Relaxed structures from a DFT study of these cases:
- an O vacancy with added Cl near the interface of amorphous HfO2 on monolayer MoS2
- an O vacancy near the interface of amorphous HfO2 on monolayer MoS2

They can include metastable forms and reference structures, such as a clean host or a free molecule. Learned potentials proposed many of the starting structures, and made any amorphous part.

A periodic cell (ClH8Hf46Mo16O95S32, charge -1), relaxed in r2SCAN+rVV10:
198
Lattice="12.6898 0 0 0 10.9897 0 0 0 19.6023" pbc="T T T"
S 7.568 1.457 1.284
S 1.258 1.435 1.435
S 4.435 1.457 1.437
S 1.254 6.931 1.42
S 10.78 6.897 1.411
S 4.429 6.972 1.449
S 7.62 6.953 1.432
S 2.873 9.698 1.421
S 12.399 9.675 1.407
S 10.755 1.421 1.517
S 2.833 4.191 1.452
S 6.036 4.184 1.45
S 9.208 4.161 1.475
S 12.346 4.159 1.454
S 6.044 9.718 1.468
S 9.239 9.758 1.476
Mo 2.842 0.527 2.99
Mo 12.398 0.469 2.993
Mo 6.09 0.587 2.991
Mo 8.999 0.657 3.014
Mo 7.602 3.184 3
Mo 1.254 3.268 3.01
Mo 4.432 3.29 2.993
Mo 2.85 6.037 2.98
Mo 6.03 6.049 2.987
Mo 9.184 6.029 2.997
Mo 12.363 6.006 2.992
Mo 10.858 8.717 2.966
Mo 1.287 8.762 2.972
Mo 4.44 8.797 3.001
Mo 7.622 8.78 2.989
Mo 10.781 3.266 3.051
S 1.229 1.409 4.522
S 4.46 1.444 4.517
S 2.857 4.231 4.536
S 6.031 4.201 4.538
S 1.276 6.936 4.539
S 10.776 6.921 4.548
S 4.444 6.954 4.543
S 7.61 6.962 4.546
S 12.407 9.641 4.525
S 9.232 9.709 4.479
S 10.742 1.393 4.599
S 9.167 4.19 4.581
S 12.373 4.195 4.579
S 2.858 9.688 4.552
S 6.047 9.709 4.561
S 7.534 1.486 4.713
H 8.988 10.102 6.624
H 11.462 7.466 6.714
Cl 2.718 2.293 6.884
H 8.96 3.385 7.134
O 12.205 7.542 7.334
O 11.965 10.708 7.278
Hf 10.706 1.187 7.446
H 6.301 5.418 7.375
O 9.194 10.699 7.359
O 12.057 2.575 7.49
O 6.703 6.281 7.567
O 1.537 4.761 7.719
O 3.627 6.586 7.655
O 8.934 2.821 7.93
O 5.332 3.856 7.856
O 4.312 9.768 7.913
O 1.937 9.768 8.025
O 5.159 1.056 8.329
Hf 3.591 4.708 8.292
O 11.042 4.984 8.38
Hf 12.656 9.308 8.401
Hf 3.146 0.425 8.453
O 7.579 8.936 8.511
Hf 0.908 2.96 8.604
Hf 0.072 5.899 8.576
Hf 6.619 2.574 8.668
Hf 3.262 8.174 8.682
Hf 6.014 10.171 8.896
O 1.297 7.53 9.108
O 7.508 0.638 9.255
O 1.18 1.104 9.274
Hf 7.218 6.991 9.27
O 10.451 0.735 9.39
O 9.138 6.414 9.437
O 10.745 8.84 9.419
Hf 9.13 10.042 9.391
O 2.937 3.173 9.614
O 7.489 4.399 9.58
Hf 9.62 4.379 9.625
O 5.313 8.038 9.6
O 0.566 4.318 10.008
O 3.71 5.522 10.18
O 3.223 0.132 10.391
O 0.449 9.732 10.361
O 5.98 2.513 10.54
O 12.193 6.567 10.478
O 11.157 3.186 10.606
O 3.077 8.263 10.803
O 5.814 10.537 10.828
O 8.468 8.526 10.868
O 8.583 2.635 10.998
Hf 10.222 7.347 10.963
O 6.528 6.198 11.124
Hf 1.194 0.497 11.222
Hf 0.871 7.967 11.207
Hf 10.331 1.543 11.298
Hf 4.647 6.934 11.325
O 8.901 10.914 11.315
Hf 7.135 1.043 11.448
O 10.25 5.332 11.404
Hf 2.958 3.99 11.494
Hf 6.873 4.138 11.582
Hf 12.181 4.706 11.736
Hf 4.081 10.14 11.948
O 1.524 5.409 12.017
O 1.812 2.282 12.104
O 12.073 0.745 12.182
O 11.649 8.28 12.151
O 4.904 4.234 12.292
O 5.286 8.56 12.511
O 2.077 10.216 12.501
Hf 8.273 9.274 12.782
O 8.232 4.646 13.05
O 9.304 7.377 13.008
O 4.566 0.593 13.107
O 6.891 2.411 13.057
O 3.768 6.535 13.146
O 1.514 7.87 13.06
O 7.167 10.867 13.208
O 9.833 1.685 13.286
O 12.322 3.549 13.4
O 9.968 9.82 13.535
O 12.186 6.124 13.635
O 2.817 4 13.706
Hf 1.826 6.067 14.021
Hf 11.197 0.354 14.142
Hf 11.07 7.938 14.093
Hf 1.347 2.578 14.167
O 6.053 5.929 14.18
Hf 8.562 2.987 14.325
Hf 8.087 6.265 14.407
Hf 5.054 7.713 14.367
O 7.213 8.293 14.411
Hf 1.617 9.435 14.416
Hf 5.952 0.87 14.505
Hf 4.677 4.448 14.474
O 12.272 9.585 14.556
O 1.732 0.526 14.669
O 3.586 9.088 14.825
O 4.813 2.48 15.14
Hf 11.588 4.77 15.202
O 10.023 6.15 15.152
O 0.966 4.563 15.334
O 12.469 1.743 15.355
O 1.376 7.523 15.399
O 10.221 3.254 15.474
O 7.829 4.511 15.514
O 3.482 5.842 15.475
O 7.558 1.77 15.593
O 5.73 10.271 15.685
O 10.215 0.517 15.807
O 9.958 8.687 15.876
O 2.276 2.584 16.113
O 12.013 6.548 16.417
O 5.269 7.772 16.373
O 7.884 6.906 16.478
O 5.314 4.496 16.583
Hf 7.119 8.864 16.627
O 1.661 9.664 16.643
Hf 1.296 0.708 16.727
Hf 3.931 9.511 16.854
Hf 11.247 2.076 17.055
Hf 4.246 2.453 17.104
Hf 10.196 7.102 17.138
O 8.107 10.516 17.131
O 11.859 4.082 17.169
O 3.359 0.515 17.286
Hf 1.249 3.981 17.311
Hf 7.238 5.051 17.344
Hf 0.846 7.726 17.278
O 12.1 0.108 17.405
Hf 10.278 10.179 17.367
Hf 3.838 5.996 17.463
Hf 7.749 1.518 17.605
O 1.653 5.921 17.843
O 3.083 7.913 17.787
O 5.791 1.564 17.906
O 11.623 8.461 17.935
O 0.562 2.204 18.006
O 3.274 4.005 18.031
O 7.873 3.413 18.123
O 5.677 9.378 18.139
O 9.78 1.235 18.183
O 9.192 5.632 18.21
O 8.954 8.502 18.235
O 5.708 6.06 18.488
H 5.87 10.148 18.692
H 9.548 4.921 18.759
H 5.871 6.725 19.169
H 8.847 8.468 19.196

A periodic cell (ClH8Hf46Mo16O95S32, net moment 1 μB), relaxed in r2SCAN+rVV10:
198
Lattice="12.6898 0 0 0 10.9897 0 0 0 19.6023" pbc="T T T"
S 1.274 1.488 1.439
S 4.447 1.504 1.431
S 7.629 1.502 1.432
S 6.04 4.235 1.449
S 1.273 6.991 1.417
S 7.624 6.982 1.438
S 10.796 6.962 1.424
S 2.881 9.749 1.42
S 12.395 9.739 1.397
S 9.22 9.768 1.446
S 10.798 1.516 1.48
S 2.855 4.242 1.456
S 9.227 4.221 1.478
S 12.38 4.226 1.45
S 4.44 7.013 1.455
S 6.042 9.75 1.461
Mo 12.373 0.548 2.984
Mo 2.863 0.579 2.986
Mo 6.045 0.583 2.988
Mo 9.199 0.592 3.008
Mo 1.275 3.322 3.006
Mo 4.45 3.332 2.996
Mo 7.621 3.327 3.004
Mo 10.804 3.334 3.043
Mo 2.861 6.088 2.983
Mo 6.031 6.076 2.993
Mo 9.205 6.066 2.997
Mo 12.392 6.069 2.987
Mo 1.286 8.822 2.963
Mo 4.454 8.836 2.999
Mo 7.616 8.816 2.984
Mo 10.823 8.808 2.954
S 1.24 1.457 4.505
S 4.47 1.486 4.521
S 2.872 4.277 4.536
S 1.288 7.001 4.535
S 4.451 7 4.545
S 7.618 6.995 4.541
S 10.797 6.992 4.522
S 2.86 9.74 4.543
S 9.225 9.704 4.497
S 12.398 9.701 4.51
S 7.61 1.498 4.562
S 10.785 1.473 4.588
S 6.033 4.252 4.552
S 9.198 4.251 4.575
S 12.402 4.26 4.572
S 6.047 9.742 4.556
H 8.988 10.087 6.658
H 11.423 7.455 6.751
Cl 2.717 2.282 6.877
H 8.978 3.387 7.155
O 12.192 7.525 7.337
O 11.935 10.682 7.269
H 6.299 5.401 7.398
O 9.169 10.723 7.363
Hf 10.705 1.179 7.501
O 12.066 2.556 7.469
O 6.712 6.264 7.565
O 1.534 4.751 7.721
O 3.625 6.574 7.654
O 8.935 2.791 7.924
O 5.331 3.843 7.853
O 4.305 9.756 7.914
O 1.928 9.759 8.018
O 5.158 1.042 8.326
Hf 3.588 4.696 8.297
O 11.035 4.963 8.385
Hf 12.649 9.294 8.402
Hf 3.138 0.414 8.456
O 7.578 8.927 8.51
Hf 0.907 2.949 8.606
Hf 0.065 5.883 8.586
Hf 6.61 2.562 8.684
Hf 3.255 8.162 8.681
Hf 6.006 10.156 8.903
O 1.287 7.523 9.105
O 7.504 0.626 9.267
O 1.169 1.09 9.273
Hf 7.216 6.982 9.273
O 10.464 0.71 9.418
O 9.132 6.398 9.446
O 10.734 8.823 9.418
Hf 9.121 10.027 9.408
O 2.929 3.152 9.609
O 7.489 4.375 9.583
Hf 9.619 4.365 9.644
O 5.309 8.026 9.6
O 0.554 4.303 10.007
O 3.707 5.499 10.184
O 3.212 0.113 10.392
O 0.436 9.722 10.358
O 5.969 2.499 10.548
O 12.195 6.554 10.489
O 11.154 3.166 10.616
O 3.071 8.245 10.802
O 5.803 10.525 10.832
O 8.462 8.512 10.871
O 8.58 2.619 11.013
Hf 10.219 7.331 10.969
O 6.522 6.181 11.121
Hf 1.185 0.481 11.225
Hf 0.867 7.963 11.21
Hf 10.33 1.529 11.325
Hf 4.64 6.916 11.326
O 8.9 10.899 11.325
O 10.252 5.316 11.411
Hf 7.13 1.028 11.453
Hf 2.962 3.961 11.501
Hf 6.867 4.124 11.587
Hf 12.183 4.687 11.746
Hf 4.071 10.118 11.949
O 1.526 5.369 12.026
O 1.808 2.261 12.108
O 12.071 0.724 12.202
O 11.644 8.268 12.156
O 4.903 4.217 12.301
O 5.279 8.541 12.513
O 2.062 10.187 12.497
Hf 8.271 9.257 12.788
O 9.3 7.359 13.011
O 4.544 0.576 13.109
O 6.882 2.397 13.06
O 8.23 4.633 13.051
O 3.765 6.516 13.15
O 1.507 7.841 13.063
O 7.155 10.846 13.204
O 9.831 1.661 13.305
O 12.316 3.523 13.409
O 9.962 9.801 13.548
O 12.183 6.098 13.636
O 2.823 3.968 13.715
Hf 1.828 6.039 14.023
Hf 11.069 7.914 14.094
Hf 11.196 0.327 14.159
Hf 1.347 2.551 14.174
O 6.051 5.906 14.189
Hf 8.562 2.977 14.314
Hf 8.083 6.247 14.413
Hf 5.05 7.69 14.368
O 7.21 8.275 14.416
Hf 1.614 9.408 14.418
Hf 5.936 0.846 14.495
Hf 4.68 4.418 14.484
O 12.269 9.558 14.571
O 1.729 0.499 14.677
O 3.583 9.065 14.826
O 4.816 2.454 15.161
Hf 11.588 4.742 15.204
O 10.021 6.127 15.153
O 0.966 4.532 15.338
O 12.469 1.718 15.369
O 1.383 7.495 15.403
O 10.213 3.23 15.486
O 7.827 4.487 15.52
O 3.483 5.811 15.481
O 7.556 1.748 15.57
O 5.73 10.254 15.684
O 10.21 0.496 15.826
O 9.952 8.668 15.886
O 2.281 2.552 16.124
O 12.015 6.522 16.415
O 5.267 7.755 16.378
O 7.876 6.883 16.482
O 5.315 4.469 16.602
Hf 7.114 8.845 16.619
Hf 1.296 0.68 16.735
O 1.661 9.636 16.651
Hf 3.925 9.479 16.856
Hf 11.248 2.051 17.064
Hf 4.254 2.413 17.123
Hf 10.197 7.074 17.13
O 11.86 4.056 17.177
O 8.105 10.489 17.155
O 3.361 0.487 17.304
Hf 1.252 3.95 17.314
Hf 7.232 5.028 17.348
Hf 0.848 7.696 17.279
O 12.096 0.082 17.422
Hf 10.279 10.149 17.38
Hf 3.835 5.962 17.467
Hf 7.767 1.506 17.551
O 3.085 7.883 17.799
O 5.818 1.523 17.927
O 1.655 5.89 17.852
O 11.623 8.43 17.943
O 0.561 2.177 18.019
O 3.277 3.967 18.044
O 7.862 3.392 18.146
O 5.673 9.385 18.141
O 9.772 1.218 18.203
O 9.195 5.612 18.218
O 8.955 8.467 18.244
O 5.705 6.051 18.5
H 5.862 10.226 18.582
H 9.562 4.864 18.703
H 5.868 6.773 19.119
H 8.812 8.309 19.184

A periodic cell (ClH8Hf46Mo16O95S32, charge +1), relaxed in r2SCAN+rVV10:
198
Lattice="12.6898 0 0 0 10.9897 0 0 0 19.6023" pbc="T T T"
S 1.256 1.48 1.43
S 4.428 1.493 1.425
S 7.612 1.494 1.427
S 2.836 4.234 1.45
S 6.02 4.229 1.44
S 12.361 4.221 1.443
S 1.255 6.982 1.415
S 7.604 6.974 1.434
S 10.777 6.958 1.419
S 2.861 9.737 1.417
S 12.373 9.731 1.395
S 9.198 9.762 1.441
S 10.779 1.506 1.466
S 9.205 4.216 1.468
S 4.423 7 1.452
S 6.022 9.736 1.457
Mo 12.356 0.549 2.981
Mo 2.845 0.569 2.985
Mo 6.028 0.574 2.985
Mo 9.186 0.584 3.004
Mo 1.255 3.313 3.001
Mo 4.434 3.321 2.993
Mo 7.603 3.318 3.001
Mo 10.787 3.324 3.034
Mo 2.843 6.079 2.984
Mo 6.016 6.068 2.993
Mo 9.188 6.063 2.994
Mo 12.37 6.063 2.986
Mo 1.267 8.813 2.964
Mo 4.434 8.823 3
Mo 7.603 8.809 2.986
Mo 10.796 8.804 2.955
S 1.222 1.45 4.509
S 4.452 1.475 4.523
S 2.852 4.265 4.536
S 1.267 6.992 4.539
S 7.601 6.986 4.547
S 10.776 6.985 4.525
S 2.839 9.73 4.547
S 9.205 9.701 4.504
S 12.375 9.698 4.511
S 7.594 1.489 4.561
S 10.77 1.469 4.58
S 6.014 4.241 4.554
S 9.182 4.244 4.572
S 12.381 4.25 4.571
S 4.432 6.988 4.551
S 6.028 9.733 4.559
H 8.98 10.084 6.687
H 11.334 7.462 6.85
Cl 2.709 2.282 6.867
H 8.994 3.398 7.17
O 12.164 7.532 7.341
O 11.919 10.679 7.255
O 12.069 2.556 7.446
H 6.297 5.403 7.42
O 9.158 10.745 7.366
Hf 10.703 1.184 7.534
O 6.717 6.27 7.555
O 3.616 6.584 7.647
O 1.529 4.759 7.715
O 5.325 3.853 7.848
O 8.942 2.788 7.927
O 4.3 9.768 7.91
O 1.921 9.773 8.01
O 5.152 1.051 8.325
Hf 3.583 4.707 8.303
O 11.029 4.97 8.379
Hf 12.642 9.304 8.406
Hf 3.131 0.424 8.462
O 7.574 8.938 8.507
Hf 0.899 2.958 8.604
Hf 0.06 5.889 8.592
Hf 6.601 2.569 8.691
Hf 3.249 8.174 8.677
Hf 5.999 10.164 8.907
O 1.277 7.538 9.093
O 7.499 0.636 9.272
O 1.158 1.099 9.272
Hf 7.212 6.99 9.272
O 10.475 0.706 9.437
O 9.129 6.407 9.447
O 10.726 8.83 9.416
Hf 9.113 10.033 9.421
O 2.918 3.157 9.602
O 7.487 4.38 9.579
Hf 9.616 4.375 9.648
O 5.304 8.036 9.595
O 0.543 4.313 10
O 3.705 5.502 10.185
O 3.203 0.121 10.395
O 0.426 9.733 10.357
O 12.194 6.563 10.492
O 5.96 2.51 10.551
O 11.15 3.17 10.615
O 3.064 8.251 10.796
O 5.794 10.535 10.834
O 8.457 8.521 10.872
O 8.575 2.628 11.02
Hf 10.216 7.338 10.972
O 6.516 6.188 11.116
Hf 1.175 0.491 11.227
Hf 0.862 7.975 11.209
Hf 10.325 1.54 11.339
Hf 4.635 6.928 11.324
O 8.895 10.909 11.331
O 10.249 5.324 11.411
Hf 7.123 1.036 11.457
Hf 2.963 3.96 11.504
Hf 6.864 4.134 11.588
Hf 12.181 4.692 11.749
O 1.526 5.364 12.025
Hf 4.064 10.129 11.953
O 1.803 2.268 12.108
O 12.066 0.732 12.213
O 11.639 8.279 12.158
O 4.902 4.222 12.306
O 5.271 8.549 12.513
O 2.053 10.192 12.496
Hf 8.268 9.267 12.791
O 9.295 7.368 13.012
O 4.535 0.59 13.11
O 6.877 2.406 13.064
O 8.225 4.644 13.054
O 3.761 6.521 13.147
O 1.501 7.845 13.061
O 7.147 10.853 13.205
O 9.827 1.668 13.316
O 12.309 3.526 13.412
O 12.178 6.101 13.629
O 9.959 9.809 13.555
O 2.822 3.97 13.716
Hf 1.827 6.042 14.019
Hf 11.068 7.92 14.093
Hf 11.194 0.331 14.166
Hf 1.344 2.556 14.175
O 6.046 5.913 14.195
Hf 8.559 2.988 14.315
Hf 8.077 6.256 14.413
Hf 5.043 7.695 14.366
O 7.204 8.285 14.416
Hf 1.611 9.414 14.416
Hf 5.929 0.857 14.492
Hf 4.678 4.421 14.482
O 12.265 9.561 14.583
O 1.724 0.505 14.68
O 3.582 9.079 14.824
O 4.815 2.463 15.171
Hf 11.585 4.749 15.199
O 10.015 6.134 15.153
O 0.963 4.538 15.336
O 12.467 1.725 15.378
O 1.394 7.501 15.401
O 10.208 3.239 15.493
O 7.824 4.496 15.527
O 3.481 5.815 15.48
O 7.551 1.758 15.569
O 5.729 10.27 15.691
O 10.206 0.506 15.836
O 9.939 8.681 15.894
O 2.28 2.559 16.128
O 12.012 6.542 16.396
O 5.264 7.767 16.379
O 7.869 6.895 16.486
O 5.31 4.476 16.617
Hf 7.113 8.861 16.605
Hf 1.292 0.687 16.738
O 1.66 9.643 16.653
Hf 3.921 9.486 16.853
Hf 11.245 2.063 17.066
Hf 4.25 2.418 17.128
Hf 10.192 7.08 17.122
O 11.855 4.071 17.18
O 8.101 10.5 17.178
O 3.357 0.494 17.316
Hf 1.248 3.958 17.31
Hf 7.222 5.041 17.346
Hf 0.844 7.704 17.27
O 12.092 0.092 17.437
Hf 10.277 10.156 17.381
Hf 7.766 1.522 17.543
Hf 3.83 5.969 17.462
O 3.087 7.891 17.809
O 5.817 1.528 17.942
O 1.648 5.899 17.857
O 0.558 2.189 18.028
O 11.623 8.431 17.951
O 3.272 3.974 18.056
O 5.673 9.401 18.145
O 9.766 1.242 18.214
O 7.845 3.408 18.165
O 9.196 5.621 18.224
O 8.958 8.469 18.253
O 5.698 6.089 18.511
H 5.865 10.27 18.529
H 9.575 4.836 18.636
H 5.863 6.912 18.987
H 8.807 8.272 19.183

A periodic cell (ClH8Hf46Mo16O95S32, charge +1), relaxed in r2SCAN+rVV10:
198
Lattice="12.6898 0 0 0 10.9897 0 0 0 19.6023" pbc="T T T"
S 1.225 1.499 1.413
S 4.401 1.515 1.404
S 7.586 1.517 1.413
S 5.995 4.249 1.424
S 12.33 4.242 1.429
S 2.806 4.255 1.429
S 1.224 7.004 1.395
S 4.396 7.019 1.429
S 7.58 6.996 1.42
S 10.748 6.979 1.405
S 2.831 9.758 1.392
S 5.997 9.761 1.44
S 9.171 9.784 1.427
S 12.344 9.752 1.38
S 10.751 1.529 1.456
S 9.179 4.237 1.46
Mo 1.242 8.835 2.946
Mo 10.768 8.823 2.942
Mo 2.818 0.589 2.962
Mo 6 0.598 2.967
Mo 9.158 0.604 2.99
Mo 12.327 0.568 2.967
Mo 1.226 3.333 2.983
Mo 4.405 3.343 2.972
Mo 7.575 3.34 2.988
Mo 10.76 3.345 3.024
Mo 2.813 6.101 2.962
Mo 5.988 6.089 2.974
Mo 9.162 6.086 2.982
Mo 12.342 6.085 2.971
Mo 4.404 8.846 2.974
Mo 7.576 8.831 2.97
S 1.196 1.468 4.488
S 4.421 1.498 4.501
S 7.564 1.51 4.547
S 2.823 4.288 4.514
S 5.982 4.264 4.536
S 1.24 7.016 4.524
S 4.401 7.011 4.527
S 7.571 7.009 4.53
S 10.751 7.006 4.516
S 9.177 9.722 4.491
S 12.352 9.715 4.496
S 2.815 9.753 4.523
S 5.995 9.755 4.539
S 10.74 1.486 4.567
S 9.154 4.266 4.562
S 12.356 4.273 4.556
H 8.907 10.085 6.686
Cl 2.679 2.276 6.831
H 11.165 7.25 7.131
H 9.011 3.438 7.172
O 11.859 10.677 7.214
O 12.012 2.544 7.383
H 6.348 5.441 7.399
O 12.077 7.396 7.415
O 9.103 10.749 7.357
Hf 10.647 1.158 7.509
O 6.806 6.287 7.536
O 1.734 9.247 7.497
O 3.684 6.629 7.668
O 1.58 4.749 7.755
O 8.925 2.813 7.914
O 5.391 3.914 7.887
O 5.35 1.181 8.248
Hf 3.634 4.776 8.302
Hf 12.639 9.256 8.27
O 4.017 10.106 8.371
Hf 0.824 2.95 8.512
O 11.122 4.89 8.474
O 7.57 8.947 8.505
Hf 3.105 8.271 8.578
Hf 6.751 2.668 8.687
Hf 0.124 5.869 8.694
Hf 3.435 1.068 8.856
Hf 5.974 10.174 8.919
O 1.24 1.152 9.237
O 1.307 7.463 9.234
O 7.517 0.608 9.319
Hf 7.24 6.993 9.279
O 10.463 0.706 9.421
O 9.179 6.403 9.447
O 10.706 8.793 9.426
Hf 9.109 10.011 9.425
O 5.351 8.077 9.525
O 3.125 3.047 9.591
O 7.528 4.441 9.614
Hf 9.653 4.372 9.717
O 0.664 4.231 10.045
O 3.667 5.477 10.213
O 0.479 9.796 10.194
O 6.014 2.527 10.527
O 11.203 3.144 10.64
O 12.225 6.539 10.582
O 3.198 0.431 10.684
O 3.08 8.388 10.74
O 5.709 10.6 10.824
O 8.44 8.495 10.874
O 8.605 2.631 10.977
Hf 10.237 7.332 10.977
O 6.456 6.187 11.099
Hf 1.135 0.516 11.206
Hf 4.599 7.024 11.224
Hf 0.848 8.086 11.22
Hf 10.331 1.521 11.335
O 8.911 10.885 11.346
Hf 7.142 1.029 11.436
O 10.272 5.306 11.44
Hf 2.963 3.942 11.539
Hf 6.843 4.148 11.61
Hf 12.22 4.663 11.774
Hf 4.009 10.149 12.025
O 1.734 2.304 12.115
O 1.528 5.302 12.082
O 12.045 0.708 12.222
O 11.645 8.344 12.154
O 4.904 4.121 12.333
O 1.927 10.128 12.448
O 5.267 8.559 12.489
Hf 8.263 9.249 12.789
O 9.311 7.356 13.009
O 1.526 7.811 13.047
O 6.901 2.382 13.057
O 8.235 4.631 13.051
O 3.776 6.496 13.062
O 4.461 0.556 13.24
O 7.103 10.82 13.164
O 9.819 1.659 13.309
O 12.285 3.521 13.455
O 12.176 6.107 13.64
O 9.937 9.801 13.583
O 2.842 3.937 13.734
Hf 1.85 6.029 14.017
Hf 11.065 7.913 14.098
Hf 11.179 0.318 14.174
Hf 1.334 2.546 14.185
O 6.061 5.878 14.164
Hf 8.57 2.978 14.324
Hf 5.031 7.645 14.316
Hf 8.085 6.244 14.414
O 7.201 8.262 14.398
Hf 1.592 9.389 14.414
Hf 5.952 0.84 14.499
Hf 4.701 4.386 14.482
O 12.255 9.552 14.591
O 1.715 0.483 14.663
O 3.584 9.067 14.767
O 4.849 2.449 15.194
Hf 11.592 4.742 15.208
O 10.02 6.125 15.161
O 0.978 4.529 15.341
O 12.467 1.703 15.386
O 3.52 5.842 15.434
O 1.381 7.488 15.395
O 10.214 3.227 15.505
O 7.826 4.487 15.527
O 7.57 1.743 15.577
O 5.739 10.264 15.701
O 10.203 0.497 15.848
O 9.953 8.662 15.899
O 2.285 2.534 16.127
O 5.258 7.754 16.333
O 12.021 6.515 16.422
O 7.868 6.884 16.482
O 5.316 4.482 16.612
Hf 7.108 8.843 16.592
O 1.669 9.626 16.635
Hf 1.295 0.667 16.73
Hf 3.929 9.468 16.815
Hf 11.251 2.047 17.075
Hf 4.256 2.389 17.135
Hf 10.204 7.067 17.133
O 11.868 4.05 17.187
O 8.102 10.476 17.178
O 3.366 0.471 17.302
Hf 1.26 3.939 17.313
Hf 7.224 5.032 17.347
Hf 0.853 7.688 17.273
O 12.098 0.073 17.439
Hf 3.844 5.963 17.437
Hf 10.281 10.139 17.39
Hf 7.773 1.502 17.553
O 1.669 5.883 17.845
O 3.097 7.881 17.785
O 5.825 1.51 17.952
O 0.57 2.167 18.028
O 3.287 3.962 18.04
O 11.636 8.42 17.955
O 5.671 9.344 18.134
O 9.771 1.218 18.224
O 7.847 3.393 18.158
O 9.197 5.607 18.222
O 8.974 8.453 18.26
O 5.699 6.103 18.496
H 5.869 10.197 18.549
H 9.573 4.822 18.638
H 5.857 6.936 18.958
H 8.821 8.255 19.189
